{"formula": "C on O's site with added H near the interface of amorphous Al2O3 on amorphous InGaZn4O7", "case": "1.9 Å into the amorphous InGaZn4O7 from interface 1", "xc": "HSE06 hybrid DFT", "remark": "one site in one model; shallow levels aren't counted; the passivant doesn't stay bonded at the defect; includes a wider rearrangement of the stack", "most stable defect charge state with the Fermi energy at the amorphous InGaZn4O7 valence-band edge [e]": 7, "q at EF = E_CBM of amorphous InGaZn4O7 [e]": -1}
{"formula": "Cu interstitial near the amorphous HfO2/amorphous InGaZn4O7 interface", "case": "on the amorphous InGaZn4O7 side of interface 2 at 1.7 Å, 4 O neighbours in the +3 state and 3 O + 2 Zn in the +1 state", "xc": "r2SCAN meta-GGA", "remark": "one site in one model; shallow levels aren't counted; includes a wider rearrangement of the stack; the defect moves or rebonds away from this site; its depth differs with its charge", "most stable defect charge state with the Fermi energy at the amorphous InGaZn4O7 valence-band edge [e]": 3, "q at EF = E_CBM of amorphous InGaZn4O7 [e]": 2}